| formula | case | method | remark | result |
|---|---|---|---|---|
| gas-phase reaction GeCl3(NMe2) → GeCl2(NMe2) + Cl | - | a collision-limit estimate on CCSD(T)//PBE0-D3(BJ) | not checked against measurements | log₁₀ of the upper-bound high-pressure-limit rate coefficient in s⁻¹ at 200 °C -23.7; log₁₀ of the upper-bound high-pressure-limit rate coefficient in s⁻¹ at 300 °C -16.6; log₁₀ of the upper-bound high-pressure-limit rate coefficient in s⁻¹ at 400 °C -11.5 |
| the gas-phase reaction Ga(dmae)3 → Ga(dmae)2 + dmae | dmae: 2-dimethylaminoethoxo | a collision-limit estimate on ωB97M(2)//PBE0-D3(BJ) | not checked against measurements | log₁₀ of the upper-bound high-pressure-limit rate coefficient in s⁻¹ at 200 °C -24.1; log₁₀ of the upper-bound high-pressure-limit rate coefficient in s⁻¹ at 300 °C -16.2; log₁₀ of the upper-bound high-pressure-limit rate coefficient in s⁻¹ at 400 °C -10.6 |
| gas-phase reaction MnCp(CO)2(SMe2) → MnCp(CO)(SMe2) + CO | - | a collision-limit estimate on r2SCAN-D4//PBE0-D3(BJ) | not checked against measurements | log₁₀ of the upper-bound high-pressure-limit rate coefficient in s⁻¹ at 200 °C -4.0; log₁₀ of the upper-bound high-pressure-limit rate coefficient in s⁻¹ at 300 °C 0.1; log₁₀ of the upper-bound high-pressure-limit rate coefficient in s⁻¹ at 400 °C 2.9 |
| the gas-phase reaction Al(iBu)3 → Al(iBu)2 + iBu | - | a collision-limit estimate on ωB97M(2)//PBE0-D3(BJ) | not checked against measurements | log₁₀ of the upper-bound high-pressure-limit rate coefficient in s⁻¹ at 200 °C -15.9; log₁₀ of the upper-bound high-pressure-limit rate coefficient in s⁻¹ at 300 °C -9.3; log₁₀ of the upper-bound high-pressure-limit rate coefficient in s⁻¹ at 400 °C -4.7 |
| gas-phase reaction CrF → Cr + F | - | a collision-limit estimate on r2SCAN-D4//PBE0-D3(BJ) | not checked against measurements | log₁₀ of the upper-bound high-pressure-limit rate coefficient in s⁻¹ at 200 °C -38.4; log₁₀ of the upper-bound high-pressure-limit rate coefficient in s⁻¹ at 300 °C -29.1; log₁₀ of the upper-bound high-pressure-limit rate coefficient in s⁻¹ at 400 °C -22.6 |
| gas-phase reaction Cr(CO)5(NH3) → Cr(CO)4(NH3) + CO | - | a collision-limit estimate on PBE0-D3(BJ) | not checked against measurements | log₁₀ of the upper-bound high-pressure-limit rate coefficient in s⁻¹ at 200 °C 1.3; log₁₀ of the upper-bound high-pressure-limit rate coefficient in s⁻¹ at 300 °C 4.4; log₁₀ of the upper-bound high-pressure-limit rate coefficient in s⁻¹ at 400 °C 6.5 |
| gas-phase reaction Mo(MeCp)(CO)2(NO) → Mo(MeCp)(CO)(NO) + CO | - | a collision-limit estimate on r2SCAN-D4//PBE0-D3(BJ) | not checked against measurements | log₁₀ of the upper-bound high-pressure-limit rate coefficient in s⁻¹ at 200 °C -8.1; log₁₀ of the upper-bound high-pressure-limit rate coefficient in s⁻¹ at 300 °C -3.6; log₁₀ of the upper-bound high-pressure-limit rate coefficient in s⁻¹ at 400 °C -0.4 |
| gas-phase reaction WF4(OH)2 → WF4(OH) + OH | - | a collision-limit estimate on ωB97M(2)//PBE0-D3(BJ) | not checked against measurements | log₁₀ of the upper-bound high-pressure-limit rate coefficient in s⁻¹ at 200 °C -23.0; log₁₀ of the upper-bound high-pressure-limit rate coefficient in s⁻¹ at 300 °C -15.9; log₁₀ of the upper-bound high-pressure-limit rate coefficient in s⁻¹ at 400 °C -10.9 |
| the gas-phase reaction GeMe3(hfac) → GeMe3 + hfac | hfac: hexafluoroacetylacetonato | a collision-limit estimate on r2SCAN-D4//PBE0-D3(BJ) | not checked against measurements | log₁₀ of the upper-bound high-pressure-limit rate coefficient in s⁻¹ at 200 °C -18.8; log₁₀ of the upper-bound high-pressure-limit rate coefficient in s⁻¹ at 300 °C -11.9; log₁₀ of the upper-bound high-pressure-limit rate coefficient in s⁻¹ at 400 °C -7.1 |
| gas-phase reaction GeF2 → GeF + F | - | a collision-limit estimate on ωB97M(2)//PBE0-D3(BJ) | not checked against measurements | log₁₀ of the upper-bound high-pressure-limit rate coefficient in s⁻¹ at 200 °C -44.5; log₁₀ of the upper-bound high-pressure-limit rate coefficient in s⁻¹ at 300 °C -33.9; log₁₀ of the upper-bound high-pressure-limit rate coefficient in s⁻¹ at 400 °C -26.4 |
| the gas-phase reaction GeH2(AsH3) → GeH2 + AsH3 | - | a collision-limit estimate on CCSD(T)//PBE0-D3(BJ) | not checked against measurements | log₁₀ of the upper-bound high-pressure-limit rate coefficient in s⁻¹ at 200 °C 9.4; log₁₀ of the upper-bound high-pressure-limit rate coefficient in s⁻¹ at 300 °C 10.6; log₁₀ of the upper-bound high-pressure-limit rate coefficient in s⁻¹ at 400 °C 11.4 |
| gas-phase reaction YCl2(hmds) → YCl2 + hmds | hmds: bis(trimethylsilyl)amido | a collision-limit estimate on ωB97M(2)//PBE0-D3(BJ) | not checked against measurements | log₁₀ of the upper-bound high-pressure-limit rate coefficient in s⁻¹ at 200 °C -34.0; log₁₀ of the upper-bound high-pressure-limit rate coefficient in s⁻¹ at 300 °C -24.3; log₁₀ of the upper-bound high-pressure-limit rate coefficient in s⁻¹ at 400 °C -17.5 |
| the gas-phase reaction B(NMe2) → B + NMe2 | - | a collision-limit estimate on PBE0-D3(BJ) | not checked against measurements | log₁₀ of the upper-bound high-pressure-limit rate coefficient in s⁻¹ at 200 °C -37.5; log₁₀ of the upper-bound high-pressure-limit rate coefficient in s⁻¹ at 300 °C -27.9; log₁₀ of the upper-bound high-pressure-limit rate coefficient in s⁻¹ at 400 °C -21.2 |
| gas-phase reaction Cu(hfac)(NH3) → Cu(hfac) + NH3 | hfac: hexafluoroacetylacetonato | a collision-limit estimate on ωB97M(2)//PBE0-D3(BJ) | not checked against measurements | log₁₀ of the upper-bound high-pressure-limit rate coefficient in s⁻¹ at 200 °C 0.8; log₁₀ of the upper-bound high-pressure-limit rate coefficient in s⁻¹ at 300 °C 3.6; log₁₀ of the upper-bound high-pressure-limit rate coefficient in s⁻¹ at 400 °C 5.6 |
| the gas-phase reaction La(tBu)Cl2 → LaCl2 + tBu | - | a collision-limit estimate on r2SCAN-D4//PBE0-D3(BJ) | not checked against measurements | log₁₀ of the upper-bound high-pressure-limit rate coefficient in s⁻¹ at 200 °C -5.8; log₁₀ of the upper-bound high-pressure-limit rate coefficient in s⁻¹ at 300 °C -1.5; log₁₀ of the upper-bound high-pressure-limit rate coefficient in s⁻¹ at 400 °C 1.6 |
| gas-phase reaction SiCl2(OH2) → SiCl2 + H2O | - | a collision-limit estimate on ωB97M(2)//PBE0-D3(BJ) | not checked against measurements; at the collision or kT/h limit | log₁₀ of the upper-bound high-pressure-limit rate coefficient in s⁻¹ at 400 °C 13.1 |
| gas-phase reaction GaEt3(OH2) → GaEt3 + H2O | - | a collision-limit estimate on ωB97M(2)//PBE0-D3(BJ) | not checked against measurements; at the collision or kT/h limit | log₁₀ of the upper-bound high-pressure-limit rate coefficient in s⁻¹ at 300 °C 13.1 |
| gas-phase reaction GeCl3(NiPr2) → GeCl3 + NiPr2 | - | a collision-limit estimate on PBE0-D3(BJ) | not checked against measurements | log₁₀ of the upper-bound high-pressure-limit rate coefficient in s⁻¹ at 200 °C -10.6; log₁₀ of the upper-bound high-pressure-limit rate coefficient in s⁻¹ at 300 °C -5.2; log₁₀ of the upper-bound high-pressure-limit rate coefficient in s⁻¹ at 400 °C -1.4 |
| the gas-phase reaction GaMe2(NC4H8) → GaMe2 + NC4H8 | NC4H8: pyrrolidino | a collision-limit estimate on PBE0-D3(BJ) | not checked against measurements | log₁₀ of the upper-bound high-pressure-limit rate coefficient in s⁻¹ at 200 °C -15.2; log₁₀ of the upper-bound high-pressure-limit rate coefficient in s⁻¹ at 300 °C -9.2; log₁₀ of the upper-bound high-pressure-limit rate coefficient in s⁻¹ at 400 °C -4.9 |
| gas-phase reaction HfCl2 → HfCl + Cl | - | a collision-limit estimate on r2SCAN-D4//PBE0-D3(BJ) | not checked against measurements; spin-orbit coupling is treated only roughly; the program warned about an electronic state | log₁₀ of the upper-bound high-pressure-limit rate coefficient in s⁻¹ at 200 °C -42.7; log₁₀ of the upper-bound high-pressure-limit rate coefficient in s⁻¹ at 300 °C -32.4; log₁₀ of the upper-bound high-pressure-limit rate coefficient in s⁻¹ at 400 °C -25.2 |
| gas-phase reaction SiF2(OH)2 → SiF(OH)2 + F | - | a collision-limit estimate on r2SCAN-D4//PBE0-D3(BJ) | not checked against measurements | log₁₀ of the upper-bound high-pressure-limit rate coefficient in s⁻¹ at 200 °C -55.9; log₁₀ of the upper-bound high-pressure-limit rate coefficient in s⁻¹ at 300 °C -43.1; log₁₀ of the upper-bound high-pressure-limit rate coefficient in s⁻¹ at 400 °C -34.1 |
| gas-phase reaction Ru(PhEt)(tBu-dad) → Ru(tBu-dad) + PhEt | PhEt: ethylbenzene, tBu-dad: 1,4-di-tert-butyl-1,4-diazabutadiene | a collision-limit estimate on PBE0-D3(BJ) | not checked against measurements; a ground state's spin is unsure | log₁₀ of the upper-bound high-pressure-limit rate coefficient in s⁻¹ at 200 °C -8.4; log₁₀ of the upper-bound high-pressure-limit rate coefficient in s⁻¹ at 300 °C -3.2; log₁₀ of the upper-bound high-pressure-limit rate coefficient in s⁻¹ at 400 °C 0.4 |
| gas-phase reaction Hf(SiH3)(NMe2)3 → Hf(SiH3)(NMe2)2 + NMe2 | - | a collision-limit estimate on r2SCAN-D4//PBE0-D3(BJ) | not checked against measurements | log₁₀ of the upper-bound high-pressure-limit rate coefficient in s⁻¹ at 200 °C -22.6; log₁₀ of the upper-bound high-pressure-limit rate coefficient in s⁻¹ at 300 °C -15.0; log₁₀ of the upper-bound high-pressure-limit rate coefficient in s⁻¹ at 400 °C -9.7 |
| gas-phase reaction Cu(nacnac)(CNMe) → Cu(nacnac) + CNMe | CNMe: methyl isocyanide, nacnac: N,N'-dimethyl-2,4-pentanediiminato | a collision-limit estimate on PBE0-D3(BJ) | not checked against measurements | log₁₀ of the upper-bound high-pressure-limit rate coefficient in s⁻¹ at 200 °C 0.7; log₁₀ of the upper-bound high-pressure-limit rate coefficient in s⁻¹ at 300 °C 3.6; log₁₀ of the upper-bound high-pressure-limit rate coefficient in s⁻¹ at 400 °C 5.6 |